Computed values

alpha-cristobalite SiO2 (101) surface, single silanol coverage 4.9 /nm², reaction O-AlEt2* + OH → O-AlEt(OH)* + Et (ligand's substitution by a radical; following O-H* + AlEt3 → O-AlEt2* + C2H6; the grafted Al is bonded to one O and one OH of the surface), 1.63 nm² cell
functional: r²SCAN+rVV10
remark: not checked against measurements
transition-state energy (relative to the separated reactants): -2.73 eV
reverse barrier (from the adsorbed products): 0.15 eV
overall barrier (largest rise from any state to a later one, desorption included): 0.32 eV